DFT results

Calculations on a (11-20)-oriented surface of potassium niobium oxide (KNbO3) (space group R-3) (10.9 Å film) with r²SCAN yield a surface energy per unit area of 0.50 J m⁻².

With r²SCAN, we obtain for Zn substituting for Cd (4-fold site) in Cd2OS (space group Pnma) (1 in 16) a lattice parameter along the a axis of 5.836 Å, a unit-cell parameter b of 3.710 Å, a c-axis lattice parameter of 13.73 Å, an avg. dopant–NN distance (2 neighbors) of 1.954 Å and a relative change in mean atomic volume of -1.862 %.

With HSE03, we obtain for a (101)-oriented surface of VO2(R) (9.5 Å film) an E_vac − E_VBM of 5.68 eV.

Calculations on Au3Cu (space group R-3m) with r2SCAN+SOC yield a DOS within ~0.2 eV of EF of 0.285 states/eV per atom and a mean magnitude of the group velocity on the Fermi surface of 11.92 10⁵ m/s.

With PBEsol, we obtain for Cr2Ta2C3 (space group C2/m) a bulk elastic modulus of 269 GPa.

With HSE06, we obtain for phosphorus at the selenium position (P_Se) in Zn3SSe2 (space group I-4m2) (1 in 10) a theoretical widest band gap in the vicinity of the Fermi level of 2.513 eV and a theoretical energy gap between occupied and unoccupied states of 0.000 eV.

Calculations on Co2PdAu5Ni6 intermetallic (space group C2) with PBEsol yield a D_calc of 14.06 g/cc, an avg. NN distance rNN of 2.506 Å, a lattice parameter along the a axis of 4.371 Å, a unit-cell parameter b of 19.85 Å, a c-axis lattice parameter of 4.370 Å and a β angle of the conventional unit cell of 103.4 °.

With PBEsol+DMFT, we obtain for a (100)-oriented surface of CoCuAl intermetallic (space group P21/m) (7.7 Å film) a largest paramagnetic-state d-shell local moment at long times of 1.065 μ_B, a largest equal-time local magnetic moment of any d shell of 1.609 μ_B and a mass enhancement factor of 3.168.

Calculations on a (110)-oriented surface of MnFePtNi3 intermetallic (space group P4mm) (7.4 Å film) with r²SCAN yield a magnetization M of 1.55 μB/atom.

With HSE06, we obtain for a (110)-oriented surface of LaTa2Fe3 intermetallic (space group P4/mmm) (10.7 Å film) a DOS within ~0.2 eV of EF of 0.513 states/eV per atom, a spin polarisation of the electronic states near the Fermi level of -1.33 % and a largest atomic spin magnetic moment of 2.800 μ_B.

Calculations on a (100) film of YRh2B2C (about 8 Å thick, with Cu for the outermost Rh) with r²SCAN yield a magnetization M of 0.05 μB/atom.

Calculations on gold gallium antimonide (Au8Ga2Sb) (space group C2/m) with r2SCAN-L yield a mean atomic volume of 19.2 Å³/atom.

With PBEsol+D3, we obtain for a (11-20)-oriented CdBaOS surface (space group P63mc) (8.3 Å film) (remark: doubtful: it includes the strain energy of another functional's geometry) a surface energy per unit area of 0.80 J m⁻².

With HSE06, we obtain for a (110)-oriented BaAsF surface (space group Cmcm) (8.5 Å film) a theoretical band gap of 0.00 eV.

With r²SCAN, we obtain for silicon at the indium position (Si_In) in D019 InTi3 (space group P63/mmc) (1 in 6) a DOS within ~0.4 eV of EF of 1.031 states/eV per atom.

Calculations on Mg4Au2In intermetallic (space group R-3m) with r²SCAN yield a lattice parameter along the a axis of 4.663 Å and a c-axis lattice parameter of 22.55 Å.

Calculations on a slab model of the (100) surface of nickel germanide (Ni5Ge) (about 11 Å thick, with Pd for the outermost Ni) with LDA (remark: doubtful) yield an E_vac − EF of 4.92 eV.

Calculations on a (100)-oriented melilite-type CuBa2Ge2O7 surface (12.7 Å film) with r2SCAN+rVV10 yield a largest atomic spin magnetic moment of 0.682 μ_B.

Calculations on a neutral calcium-on-palladium antisite (Ca_Pd) (site 2 of 3) in calcium palladium copper arsenide (Ca2Pd4CuAs3) (space group P-4m2) (30-atom cell, from the pure elements) with BEEF-vdW (remark: doubtful: it includes the strain energy of another functional's geometry) yield a formation energy of -0.15 eV.

Calculations on a (100)-oriented surface of Y2Ni2Sn intermetallic (space group P4/mbm) (3.6 Å film) with SevenNet-l3i5 (machine-learned potential) yield a surface energy per unit area of 1.08 J m⁻².

With N12, we obtain for the (010) surface of K3LaF6 (space group C2/m) (13.3 Å film) an EA of 2.06 eV.

With vdW-DF-cx, we obtain for cobalt at the platinum position (Co_Pt) in B20 AlPt (1 in 32) (remark: doubtful) a DOS within ~0.4 eV of EF of 0.248 states/eV per atom.

With PET-OMAD-S (machine-learned potential), we obtain for a (110)-oriented surface of Zr5Rh4Cu intermetallic (space group P4/mmm) (7.0 Å film) a surface energy per unit area of 1.55 J m⁻².

With PBEsol, we obtain for a (001) film of IrSbAs (about 9 Å thick (on the ordered crystal's own axes)) a lattice parameter along the a axis of 6.318 Å, a unit-cell parameter b of 6.352 Å, an avg. NN distance rNN of 2.451 Å and a vertical distance between the top and bottom atoms of 6.968 Å.